First-principles data

Formula & Space group & System & Method & Remark & Result \\
\hline
monoclinic SbSeCl & No. 12 & +3% biaxial strain in the (100) plane, other dimensions held & PET-MAD-S 1.6+D3(BJ) (machine-learned potential) & without LO-TO splitting & highest-frequency Γ mode without LO–TO splitting 223 1/cm \\
tetragonal BaLaRh2Ge2 & No. 99 & - & HSE12s & doubtful: it relaxed to a cell whose proportions differ from the given one's by over 8% & N(E) within ~0.2 eV of EF 0.541 states/eV per atom \\
orthorhombic PdNi2AgIn2 & No. 65 & - & HSE03 & - & theoretical band-gap energy 0.00 eV \\
TaW7 & P4/mmm & - & HSE & - & frequency of the lowest Γ-point optical mode (negative values denote imaginary frequencies) 131.9 1/cm \\